According to LAK on r²SCAN geometries, an In atom (bonded to 7 O at 2.14 to 2.43 Å) in non-crystalline InGaZnO4 formed by cooling at 3 kelvin per picosecond (sample 2, generated by quenching, no defect introduced) (remark: such values missed their lab check, which had only other elements; a learned potential made the glass; the sign means little, as η is near 1) has a ¹¹⁵In quadrupole coupling C_Q (eQV_zz/h) of -145 MHz.